Computed values

In(101) on NbO(110) (niobium monoxide structure)
functional: r2SCAN+rVV10
separation work: 2.12 J/m^2
min(W_sep, 2γ_metal): 1.03 J/m^2
wetting angle θ: 0 deg
vertical distance across the interface: 2.08 Å